Calculated properties

hybrid DFT (HSE06) gives a neutral Se vacancy (next to 1 Be) in MgBeSe2 (space group Cm, no. 8) (48-atom cell, from the pure elements) a formation enthalpy of 4.00 eV.
hybrid DFT (HSE06) predicts that a P-for-Te substitution (site 5 of 6) in a sheet of Bi2SbGaTe6 (1 in 12) (remark: doubtful) has an electron work function of 5.39 eV.
DFT (r2SCAN) predicts that a neutral O vacancy (site 2 of 4) in sodium orthotitanate (space group P-1, no. 2) (36-atom cell, from the pure elements) has a formation enthalpy of 6.05 eV.
mBEEF gives Fe6Co3PtNi2 (space group P4/mmm, no. 123) (remark: doubtful: it includes the strain energy of another functional's geometry) an enthalpy of formation of -0.16 eV atom⁻¹.
DFT (r2SCAN) predicts that Ti4Cu3 (space group P6/mmm) has an enthalpy of formation of -0.07 eV atom⁻¹.
DFT (PBEsol) gives Pb substituting for Sb in a sheet of GeSbTe3 (1 in 8) an electron work function of 4.93 eV.
DFT (r2SCAN) predicts that ScAgSe2 (space group P212121) has a V/N of 22.3 Å^3/atom.
DFT (LDA) predicts that Zr6MnSnPb (space group P-6, no. 174) has an enthalpy of formation of -0.33 eV atom⁻¹.
TM gives a neutral Hf self-interstitial in Hf2Zr2SSe7 (space group P3m1, no. 156) (48-atom cell, from the pure elements) (remark: doubtful: it includes the strain energy of another functional's geometry) a formation enthalpy of -0.94 eV.
HISS+SOC predicts that the (11-20) surface of MgScCu2Ga2 (space group P-3m1) (10.6 Å film) has a calculated band-gap energy of 0.00 eV.
MS-B86bl gives a neutral Sc-on-In antisite in ScIn2N3 (space group Immm, no. 71) (30-atom cell, from the pure elements) (remark: doubtful: it includes the strain energy of another functional's geometry) a formation enthalpy of -4.55 eV.
hybrid DFT (HSE06) predicts that SrSiF (space group C2/m, no. 12) has a V/N of 20.2 Å^3/atom.
hybrid DFT (HSE06) gives a free-standing 2D crystal of PbFAt (space group P4/nmm, no. 129) (2 layers) a CBM depth below vacuum of 4.03 eV.
DFT (PBEsol) gives Y3Au2Ag3 (10-10) (space group P-62m, no. 189) (12.8 Å film) a DOS near E_F (about ±0.2 eV) of 0.800 states/eV per atom.
hybrid DFT (HSE06) predicts that a neutral S vacancy in MgB2S4 (space group I4/m, no. 87) (56-atom cell, from the pure elements) (remark: doubtful: it includes the strain energy of another functional's geometry) has a formation enthalpy of 3.72 eV.
hybrid DFT (HSE06) predicts that AgGaSeTe (space group I2_12_12_1, no. 24) has a lattice parameter a of 6.123 Å, a lattice parameter b of 6.320 Å and a c lattice constant of 11.56 Å.
hybrid DFT (HSE06) predicts that Ti5Te (space group Cmmm) has a DOS near E_F (about ±0.2 eV) of 0.713 states/eV per atom.
DFT (r2SCAN) gives a Hf-for-Ti substitution in TiVAl2 (space group P4/mmm, no. 123) (1 in 9) a ΔE_sub of 0.36 eV.
hybrid DFT (HSE06) gives Cu2AlFeS4 (space group I-4, no. 82) (remark: doubtful: it includes the strain energy of another functional's geometry) an enthalpy of formation of -0.74 eV atom⁻¹.
MS-PBEl gives a neutral Nb vacancy in NbPdGe (space group P-62m, no. 189) (27-atom cell, from the pure elements) (remark: doubtful: it includes the strain energy of another functional's geometry) a formation enthalpy of 1.23 eV.
mBEEF predicts that a Ni-for-Ir substitution (next to 3 Al and 6 Th) in ThIrAl (space group P31m, no. 157) (1 in 9) (remark: doubtful: it includes the strain energy of another functional's geometry) has a ΔE_sub of 1.13 eV.
PET-OMAD-S (machine-learned potential) gives a neutral Hf vacancy in HfTaPd6 (space group P6_3/mmc, no. 194) (48-atom cell, from the pure elements) a formation enthalpy of 2.77 eV.
hybrid DFT (HSE06) gives TaNiGa (10-10) (space group P-62m, no. 189) (16.3 Å film) (remark: doubtful: it includes the strain energy of another functional's geometry) a surface energy γ of 2.83 J m-2.
hybrid DFT (HSE06) predicts that ScAuCuGa (110) (space group F-43m, no. 216) (8.9 Å film) has a DOS near E_F (about ±0.2 eV) of 0.304 states/eV per atom.